{"formula": "gaseous LuI3⁺", "case": "doublet, cation of: lutetium triiodide", "xc": "ωB97X-D3(BJ)", "shortest Lu–I bond length (central atom to ligand) [Å]": 2.640, "longest center-to-ligand Lu–I distance [Å]": 2.752, "minimum I-Lu-I angle [°]": 72, "widest angle at lutetium between two Lu–I bonds [°]": 119}